amorphous TiO2 with 4.1 OH per nm², (2,4-dimethylpentadienyl)(ethylcyclopentadienyl)ruthenium adsorbed, 1.46 nm² cell / transition-state theory on rev-vdW-DF2//r2SCAN+rVV10 (remark: not checked against measurements; one patch of a glass that a learned potential made) / Arrhenius activation energy E$_{a}$,des for desorption of the intact molecule, T = 250 °C: 1.14 eV / log10 of the molecular desorption rate constant in s⁻¹ at 150 °C: 4.3 / log10 of the molecular desorption rate constant in s⁻¹ at 250 °C: 6.9 / log10 of the molecular desorption rate constant in s⁻¹ at 350 °C: 8.7 / log10 of the molecular desorption rate constant in s⁻¹ at 450 °C: 9.9
adsorbed cyclo-C(CH$_{2}$CH$_{3}$)CH$_{2}$CH$_{2}$CH$_{2}$CH$_{2}$ on the (10$\bar{1}$1) surface of ruthenium / rev-vdW-DF2 / minimum bond length from adsorbed-species carbon to surface ruthenium: 2.16 Å / minimum bond length from adsorbed-species hydrogen to surface ruthenium: 1.84 Å / longest C–C bond in the adsorbed species: 1.54 Å / intramolecular C–H bond length of the adsorbed species: 1.25 Å
the 180° domain wall on (010) in polar orthorhombic (Pca21) HfO2, with the tetragonal pattern reversed and the polar layers in register, which is locally Pbca, strained across the polar axis by 0% along a and +1.5% along b / r2SCAN+rVV10 (remark: not checked against measurements) / theoretical energy band gap (of a single domain, on the supercell's k-mesh): 4.96 eV / theoretical energy band gap (with the walls, on the supercell's k-mesh): 4.86 eV / valence band edge relative to the single-domain value: -0.01 eV / conduction-band edge shift relative to a single domain: -0.11 eV
single gas-phase pair of neutral H and Ge atoms, spin treatment: unrestricted, state: lowest found / scalar-relativistic LDA (remark: unlike r2SCAN's) / 2M_S at R = 0.6 Å: 1